First-principles data

Crystal, Space group, Case, Theory, Remark, Result
NbMoS4, -, sheet, PBEsol, -, work function φ 6.06 eV
PtS2, No. 164, "sheet, 3 monolayers", PBE+D3(BJ), -, ionisation energy 5.40 eV
beta-LiPb, Pm-3m, "(110) surface, 5.0 Å film", PBE, -, work function φ 3.45 eV
SnBiSbSe4, No. 160, "neutral Se-on-Bi antisite, 28 atoms per supercell", PBE, -, calculated E_gap (HOMO-LUMO) 0.000 eV
CoPd(11-20) surface, No. 166, 6.7 Å thin film, MEAM (force field), -, specific surface energy 2.04 J/m²
InAlN2(11-20) surface, No. 166, 6.2 Å thin film, PBEsol, -, specific surface energy 1.85 J/m²
Mg2SnO4, Pbam, "(100) surface, 7.8 Å film", PBE, -, electron affinity χ 4.71 eV
Al2TeS, -, sheet, optB86b-vdW, doubtful, ionisation energy 5.13 eV
Sc4In3N7, No. 166, -, PBE, -, unit-cell parameter a 3.257 angstrom; cell parameter along the c axis 55.63 angstrom
In3PAs2(11-20) surface, No. 156, 8.6 Å thin film, PBE, -, electron affinity χ 4.08 eV
Ga4TeSe3, No. 10, "sheet, 1-layer-thick film", r2SCAN+D3(BJ), -, calculated VBM–CBM gap 2.10 eV
GeSi11, No. 8, "Mg on the Si site (site 3 of 11), 1 out of 33", PW91, -, calculated maximum bandgap in the neighbourhood of the Fermi energy 0.234 eV; calculated E_gap (HOMO-LUMO) 0.000 eV
CuAu-ordered Ga2PAs, P-4m2, "neutral P interstitial, 32-atom cell", PBE, -, total spin magnetic moment of the cell 0.938 μ_B; largest single-site spin moment (m_max) 0.287 μ_B
In2GaN3, No. 156, "Cd on the In site (site 1 of 4), doped with 6.25% cadmium", PBE, -, unit-cell parameter a 3.455 angstrom; cell parameter along the c axis 17.02 angstrom; average distance from the dopant site to its 4 nearest neighbors 2.226 angstrom; relative variation of the volume per atom 0.086 %
InAlPAs, No. 156, "S on the P site, 1 out of 9", PBEsol, doubtful: it includes the strain energy of another functional's geometry, ΔE_sub 0.27 eV
CoPdGe2(100) surface, No. 31, 6.8 Å thin film, PBEsol, -, work function φ 4.59 eV
K2PdF4(001) surface, No. 139, 12.8 Å thin film, PBEsol, -, work function φ 3.02 eV
Ag2O, P42/nnm, "N substituting for O, under -1.6% of biaxial strain in the (001) plane, 1 in 8", PBE, -, unit-cell parameter a 4.739 angstrom; cell parameter along the c axis 4.891 angstrom; average distance from the dopant site to its 4 nearest neighbors 2.015 angstrom; relative variation of the volume per atom -1.086 %
Fe7Ru, Im-3m, "neutral Ru vacancy, 32-atom cell", PBEsol, -, mean outward displacement of first-shell atoms from the defect site -0.105 angstrom; largest atomic shift in the host crystal 0.105 angstrom
WMoS2Te2, No. 187, "neutral W-on-Te antisite, 24 atoms per supercell", optB86b-vdW, -, total spin magnetic moment of the cell 0.057 μ_B; largest single-site spin moment (m_max) 0.015 μ_B
TiTaNb2C2, No. 156, -, PBEsol, -, N(E) within ~0.4 eV of EF 0.593 states/eV per atom
LaRhGe3(100) surface, No. 107, 8.8 Å thin film, r2SCAN+rVV10, doubtful: it includes the strain energy of another functional's geometry, specific surface energy 1.23 J/m²
Zr4C3N, No. 221, -, rev-vdW-DF2, -, atomic volume 12.7 A^3/atom
Bi2Te2Se, No. 166, -, SevenNet-0+D3(BJ) (machine-learned potential), -, atomic volume 31.7 A^3/atom